[r2SCAN+rVV10] clean Co(0001), surface Co atom (bonded to 9 Co, and to Cl of the adsorbate; 0.1 Å above the adsorbate-free surface's top heavy atom; one of 6 alike) beside reacted AlMeCl2 (split into CH3Al (on Co) and 2 × Cl (on Co)), coverage 1.19 per nm² (remark: other products may be lower): Co-Co bond length (min) = 2.41 angstrom, length of the longest cobalt–cobalt bond = 2.56 angstrom, substrate–adsorbate bond distance d(Co–Cl) = 2.34 angstrom